First-principles data

Al3GaO6 (R-3, rhombohedral), Mg_Ga / r2SCAN with HSE06 band edges (remark: further charges may be stable) / unpaired electron number in the q = 0 state 1 / unpaired electron number in the q = -1 state 0.00
Ba2LaNbO6 (C2/m, monoclinic), Va_Nb / r2SCAN with HSE06 band edges / unpaired electron number in the q = -5 state 0.00
Ag3NbS2Se2 (Cmm2, orthorhombic), Ti_Nb / r2SCAN+rVV10 with HSE06 band edges / unpaired electron number in the q = 0 state 1 / unpaired electron number in the q = -1 state 0.00
Ge2In6O9Pt (Fm-3m, cubic), Pt_Ge / r2SCAN with HSE06 band edges / unpaired electron number in the q = +1 state 1 / unpaired electron number in the q = -1 state 1 / unpaired electron number in the q = -3 state 1 / unpaired electron number in the q = -4 state 0.00
Cu2GeHgS2Se2 (C2, monoclinic), Va_Ge / r2SCAN with HSE06 band edges / unpaired electron number in the q = +2 state 0.00 / unpaired electron number in the q = 0 state 0.00 / unpaired electron number in the q = -1 state 1
vanadium pentoxide (Cc, monoclinic), Li_i / r2SCAN with HSE06 band edges (remark: further charges may be stable) / unpaired electron number in the q = +1 state 0.00 / unpaired electron number in the q = 0 state 1
PZT 20/80 (Cmm2, orthorhombic), Nb_Ti, site 4e at 0 0.1 0.45 / r2SCAN with HSE06 band edges (remark: further charges may be stable) / unpaired electron number in the q = +1 state 0.00 / unpaired electron number in the q = 0 state 1
CuN2P (I-42d, tetragonal), N_i / r2SCAN with HSE06 band edges (remark: further charges may be stable) / unpaired electron number in the q = +1 state 0.00 / unpaired electron number in the q = -1 state 0.00 / unpaired electron number in the q = -2 state 1 / unpaired electron number in the q = -3 state 0.00
barium pentatitanate (P2_1/c, monoclinic), Va_O, site 4e at 0.48 0.24 0.24 / r2SCAN with HSE06 band edges (remark: further charges may be stable) / unpaired electron number in the q = +2 state 0.00 / unpaired electron number in the q = +1 state 1
AsSr (P-62m, hexagonal), S_As, site 4h at 1/3 2/3 0.21 / r2SCAN+rVV10 with HSE06 band edges (remark: further charges may be stable) / unpaired electron number in the q = 0 state 1 / unpaired electron number in the q = -1 state 0.00
Ga3InSe4 (P6_3mc, hexagonal), Va_Se, site 2b at 1/3 2/3 0.46 / r2SCAN+rVV10 with HSE06 band edges (remark: further charges may be stable) / unpaired electron number in the q = 0 state 0.00 / unpaired electron number in the q = -1 state 1
AgInSSe (Cc, monoclinic), Mn_In / r2SCAN+rVV10 with HSE06 band edges (remark: further charges may be stable) / unpaired electron number in the q = 0 state 4 / unpaired electron number in the q = -1 state 5